DFT results

DFT (r2SCAN) run on LaRhPdGa2 (I-4m2) finished: abs(C_Q) for Ga = 7.36 MHz, highest nuclear quadrupole resonance frequency of gallium = 3.68 MHz
DFT (r2SCAN) run on MnNiAs (Pnma) finished: abs(C_Q) for Ni = 5.35 MHz, highest nuclear quadrupole resonance frequency of nickel = 2.68 MHz, V_zz at the As nucleus = 2.86 ×10²¹ V/m², (V_xx − V_yy)/V_zz at the As site = 0.20, abs(C_Q) for As = 21.5 MHz, highest nuclear quadrupole resonance frequency of arsenic = 10.8 MHz
r²SCAN+U run on MnGaF5 (C2/c) finished: abs(C_Q) for Ga = 23.9 MHz, highest nuclear quadrupole resonance frequency of gallium = 12.4 MHz
DFT (r2SCAN) run on KBrF2 (R-3m) finished: abs(C_Q) for Br = 1125 MHz, highest nuclear quadrupole resonance frequency of bromine = 563 MHz, V_zz at the F nucleus = 19.3 ×10²¹ V/m², (V_xx − V_yy)/V_zz at the F site = 0.00
r²SCAN+rVV10 run on TaOBrCl2 (C2/m) finished: abs(C_Q) for O = 0.382 MHz, highest nuclear quadrupole resonance frequency of oxygen = 0.108 MHz, V_zz at the Br nucleus = 17.6 ×10²¹ V/m², (V_xx − V_yy)/V_zz at the Br site = 0.63, abs(C_Q) for Br = 131 MHz, highest nuclear quadrupole resonance frequency of bromine = 69.9 MHz
DFT (r2SCAN) run on Ca2Ir3Zn (R-3m) finished: abs(C_Q) for Zn = 24.0 MHz, highest nuclear quadrupole resonance frequency of zinc = 7.21 MHz
r²SCAN+U run on CeVSbO6 (P-31c) finished: abs(C_Q) for Sb = 43.4 MHz, highest nuclear quadrupole resonance frequency of antimony = 13.0 MHz, V_zz at the O nucleus = 6.66 ×10²¹ V/m², (V_xx − V_yy)/V_zz at the O site = 0.74, abs(C_Q) for O = 4.12 MHz, highest nuclear quadrupole resonance frequency of oxygen = 1.14 MHz
DFT (r2SCAN) run on scheelite-type LiBiMo2O8 (I-4) finished: abs(C_Q) for Bi = 19.9 MHz, highest nuclear quadrupole resonance frequency of bismuth = 3.31 MHz
DFT (r2SCAN) run on Ti4VN4 (I4/m) finished: abs(C_Q) for V = 1.85 MHz, highest nuclear quadrupole resonance frequency of vanadium = 0.397 MHz, V_zz at the N nucleus = -0.73 ×10²¹ V/m², (V_xx − V_yy)/V_zz at the N site = 0.86, abs(C_Q) for N = 0.362 MHz, highest nuclear quadrupole resonance frequency of nitrogen = 0.349 MHz
DFT (r2SCAN) run on HfNiGa (P-62m) finished: abs(C_Q) for Ga = 11.7 MHz, highest nuclear quadrupole resonance frequency of gallium = 6.73 MHz
r²SCAN+rVV10 run on KZnAuSe2 (Cmme) finished: abs(C_Q) for Zn = 5.30 MHz, highest nuclear quadrupole resonance frequency of zinc = 1.52 MHz, V_zz at the Se nucleus = 11.0 ×10²¹ V/m², (V_xx − V_yy)/V_zz at the Se site = 0.60
DFT (r2SCAN) run on CaCo2SbN (Cmcm) finished: abs(C_Q) for Co = 60.2 MHz, highest nuclear quadrupole resonance frequency of cobalt = 12.1 MHz, V_zz at the Sb nucleus = 7.79 ×10²¹ V/m², (V_xx − V_yy)/V_zz at the Sb site = 0.35, abs(C_Q) for Sb = 102 MHz, highest nuclear quadrupole resonance frequency of antimony = 30.0 MHz
DFT (r2SCAN) run on Ca2AlSi2 (P4/mbm) finished: abs(C_Q) for Al = 2.30 MHz, highest nuclear quadrupole resonance frequency of aluminum = 0.690 MHz, V_zz at the Si nucleus = -4.04 ×10²¹ V/m², (V_xx − V_yy)/V_zz at the Si site = 0.16
r²SCAN+rVV10 run on Sr2GaGeP (P2_1/m) finished: abs(C_Q) for Ge = 14.7 MHz, highest nuclear quadrupole resonance frequency of germanium = 2.25 MHz, V_zz at the P nucleus = -5.09 ×10²¹ V/m², (V_xx − V_yy)/V_zz at the P site = 0.88
DFT (r2SCAN) run on FeSiB (C2/m) finished: abs(C_Q) for B = 0.682 MHz, highest nuclear quadrupole resonance frequency of boron = 0.343 MHz
DFT (r2SCAN) run on CaCu2Ga (P6_3/mmc) finished: abs(C_Q) for Cu = 30.5 MHz, highest nuclear quadrupole resonance frequency of copper = 15.2 MHz, V_zz at the Ga nucleus = 10.3 ×10²¹ V/m², (V_xx − V_yy)/V_zz at the Ga site = 0.00, abs(C_Q) for Ga = 42.7 MHz, highest nuclear quadrupole resonance frequency of gallium = 21.4 MHz
r²SCAN+U run on ZnNiFeF6 (P4_2nm) finished: abs(C_Q) for Ni = 8.48 MHz, highest nuclear quadrupole resonance frequency of nickel = 4.24 MHz, V_zz at the Fe nucleus = 18.6 ×10²¹ V/m², (V_xx − V_yy)/V_zz at the Fe site = 0.22
DFT (r2SCAN) run on TlWSbO6 (Ima2) finished: abs(C_Q) for Sb = 57.8 MHz, highest nuclear quadrupole resonance frequency of antimony = 16.8 MHz
DFT (r2SCAN) run on LaMg2PtAu (I4mm) finished: abs(C_Q) for Mg = 2.58 MHz, highest nuclear quadrupole resonance frequency of magnesium = 0.724 MHz
DFT (r2SCAN) run on MgIrGe2 (Cmcm) finished: abs(C_Q) for Ge = 40.1 MHz, highest nuclear quadrupole resonance frequency of germanium = 6.65 MHz
DFT (r2SCAN) run on ScTaRh2Sb2 (Pmn21) finished: abs(C_Q) for Ta = 229 MHz, highest nuclear quadrupole resonance frequency of tantalum = 45.5 MHz
DFT (r2SCAN) run on Mg3AuAl3Ge2 (P-62m) finished: abs(C_Q) for Al = 3.11 MHz, highest nuclear quadrupole resonance frequency of aluminum = 0.852 MHz, V_zz at the Ge nucleus = -2.62 ×10²¹ V/m², (V_xx − V_yy)/V_zz at the Ge site = 0.00, abs(C_Q) for Ge = 12.4 MHz, highest nuclear quadrupole resonance frequency of germanium = 2.07 MHz
DFT (r2SCAN) run on Ca2PdPt3Ge4 (P-4m2) finished: abs(C_Q) for Pd = 94.6 MHz, highest nuclear quadrupole resonance frequency of palladium = 28.4 MHz
r²SCAN+U+rVV10 run on MgMnIn2Br6 (P-1) finished: abs(C_Q) for Mn = 10.6 MHz, highest nuclear quadrupole resonance frequency of manganese = 3.13 MHz, V_zz at the In nucleus = -1.78 ×10²¹ V/m², (V_xx − V_yy)/V_zz at the In site = 0.25, abs(C_Q) for In = 33.2 MHz, highest nuclear quadrupole resonance frequency of indium = 5.50 MHz